Sc3Pd2Zn3 in P-62m
functional: DFT (PBEsol)
density of states within about 0.4 eV of the Fermi energy: 0.670 states/eV per atom

ScHfMo4 in F-43m, neutral scandium-site vacancy (V_Sc), supercell size: 24 atoms
functional: r2SCAN-L
density of states within about 0.4 eV of the Fermi energy: 0.977 states/eV per atom

Si3C2Ge in Pmn21
functional: DFT (PBEsol)
computed bandgap energy: 0.00 eV

Nb3Mo5CN7 in Pm, neutral antisite carbon on the nitrogen sublattice (C_N) (site 3 of 7), 32-atom supercell, elemental reference states
functional: DFT (r2SCAN)
defect formation enthalpy ΔHf: 0.94 eV

Ba2VO4 (001) in I4/mmm, film 6.6 angstroms in thickness
functional: DFT (LDA)
surface energy per unit area: 0.58 J m-2

Ni3InSnSe2 in R-3m, neutral tin-site vacancy (V_Sn), supercell size: 28 atoms
functional: hybrid DFT (HSE06)
density of states within about 0.4 eV of the Fermi energy: 0.342 states/eV per atom

NbIrCo2 in P4/mmm, iron at the cobalt position (Fe_Co), substitution level 1/16
functional: DFT (r2SCAN)
remark: doubtful
total spin moment ms of the cell: 14.61 μB

Sc5In3N8 in Pmmm, neutral nitrogen-site vacancy (V_N) (site 3 of 4), 32-atom supercell, elemental reference states
functional: hybrid DFT (HSE06)
remark: doubtful: it includes the strain energy of another functional's geometry
defect formation enthalpy ΔHf: 3.07 eV

Y2Pt2Sn (100) in P4/mbm, film 11.4 angstroms in thickness
functional: N12
remark: doubtful
density of states within about 0.2 eV of the Fermi energy: 0.486 states/eV per atom

MgAgLa4HgSn in Pmmm
functional: DFT (r2SCAN)
density of states within about 0.4 eV of the Fermi energy: 0.907 states/eV per atom
highest Gamma-point phonon wavenumber of the calculated cell: 195.6 cm⁻¹

MgPd2As, slab cut parallel to the (001) plane, roughly 8 angstroms thick, using the ordered phase's crystallographic axes, outermost magnesium atoms replaced by cadmium
functional: DFT (r2SCAN)
vacuum work function: 4.71 eV

PdPtSn in P-62m, gallium at the platinum position (Ga_Pt), substitution level 1/9
functional: DFT (r2SCAN)
density of states within about 0.4 eV of the Fermi energy: 0.265 states/eV per atom

CuGeAsS (11-20) in R3m, film 3.8 angstroms in thickness
functional: DFT (r2SCAN)
mean nearest-neighbor separation: 2.238 Å
slab thickness between the outermost nuclei: 2.346 Å
separation of the closest pair of atoms: 2.202 Å

KLi2Sb, slab cut parallel to the (010) plane, roughly 14 angstroms thick, using the ordered phase's crystallographic axes, outermost lithium atoms replaced by silver
functional: hybrid DFT (HSE06)
electron affinity χ: 2.34 eV

Ca4Y7PbO16 in Cm, closely spaced impurity pair
functional: DFT (PBEsol)
E_int of the pair (< 0 for attraction): -0.668 eV

CoI3 in C2/m, neutral hydrogen at an interstitial site (H_i), supercell of 32 atoms, under iodine-rich conditions
functional: r2SCAN+rVV10
defect formation enthalpy ΔHf: 0.86 eV